Computed values

When a Ga atom (bonded to 4 O; 3.47 Å from the defect) at interstitial H (charge -1; as H on metal; nearest metals Zn at 1.7 Å, In at 2.0 Å, Ga at 2.5 Å, Zn at 3.0 Å and In at 3.1 Å) in amorphous In-Ga-Zn oxide (In:Ga:Zn = 4:2:3) is calculated with r2SCAN meta-GGA (remark: not checked against measurements; a learned potential made the glass; usually not the lowest form at this charge; includes a lasting rearrangement of the glass; without the cell's charged background, about 0.2 eV higher per unit of positive charge; with the core hole its sign may differ), the initial-state Ga 1s binding energy relative to the average for gallium in the defect-free film is 0.09 eV and the Ga 1s BE shift (initial state only, same atom, defective minus pristine) is -0.17 eV.